First-principles data

* Co2PdTa4Se12 (No. 12), structure optimized with r2SCAN, axes chosen so that c > a > b: PBEsol + Boltzmann transport with a constant mean free path (remark: the same calculation in r2SCAN missed its lab check; without dispersion, so weakly bound layers or chains may lie too far apart; its Fermi surface is small, so slight doping could change this greatly; may not be converged; so anisotropic that a polycrystal's value can lie far from the mean; numerically unsure, as it hardly conducts in one direction) ordinary weak-field Hall coefficient at 295 K (negative if electron-like) (averaged over directions) -134 ×10⁻¹⁰ m³/C